Crystal & Space group & System & Theory & Average volume per atom [A^3/atom] \\
\hline
V$_9$MoW & No. 8 & under an applied pressure of 3 GPa & MACE-MPA-0 (machine-learned potential) & 14 \\